Computed values

trigonal Sc$_3$Si$_5$ [P31m], neutral Si-site vacancy ($\mathrm{V_{Si}}$) (3-fold site), supercell size: 24 atoms, chemical potential limit: Sc-rich / rMS-RPBEl (remark: doubtful: it includes the strain energy of another functional's geometry) / defect formation energy: -0.15 eV
BiRhBr6 [C2], sheet, 1 layer / PET-OMat-S+D3(BJ) (machine-learned potential) / energy of formation: -0.78 eV/atom
hexagonal WMo$_2$VS$_8$ [P-6m2] / r2SCAN+D3(BJ) / lattice constant a: 3.168 Å / lattice constant c: 24.53 Å
orthorhombic FeCo$_6$Ni$_2$ [Immm], (010) surface, film thickness 11.0 Å / EAM (force field) / surface energy: 2.22 J/m2
trigonal HgZn$_2$SeTe$_2$ [P3m1] / DFT (LDA) / calculated gap between filled and empty levels: 0.000 eV
trigonal Ba$_2$MgF$_6$ [P-3m1] / DFT-HSE06 / calculated widest gap near the Fermi level: 9.574 eV / calculated gap between filled and empty levels: 9.574 eV
cubic BaSrHgSn [F-43m] / DFT-PBEsol / calculated gap between filled and empty levels: 0.087 eV
orthorhombic WTi$_2$IrO$_8$ [Cmm2], neutral O-site vacancy ($\mathrm{V_{O}}$) (site 3 of 4), 24-atom cell, chemical potentials of the pure elements / DFT-PBEsol / defect formation energy: 4.21 eV
AlNbO4 [P2/c], neutral O vacancy (next to 2 Al and 1 Nb), 48-atom cell / PBEsol+DMFT / largest lasting moment of a d shell in the paramagnet: 0.045 μB / largest instantaneous moment of a d shell: 1.384 μB
tetragonal Nb$_5$Ga$_2$Sb [I4/mcm], neutral interstitial C atom ($\mathrm{C_{i}}$), 32-site supercell / DFT-r2SCAN / density of states within about 0.4 eV of the Fermi level: 0.357 states/eV per atom
TeAsCl, neutral Te-site vacancy ($\mathrm{V_{Te}}$) in a sheet, 36-site supercell / WC (remark: doubtful) / electron affinity: 4.72 eV
rhombohedral Zr$_6$O$_3$N [R3] / DFT-PBEsol / density of states within about 0.4 eV of the Fermi level: 0.414 states/eV per atom / energy of mixing from Zr3O2 and Zr3N2 in the R-3c structure: -11.05 meV/atom